Calculated properties

We ran mBJ on BaCN2 in R-3m and found that its calculated minimum vertical band gap is 5.263 eV.

When Mg4ZnO5 in I4/mmm (at 12 GPa) is calculated with GGA-PBEsol (remark: without LO-TO splitting), the maximum zone-center phonon frequency (no LO-TO splitting) is 672 cm^-1.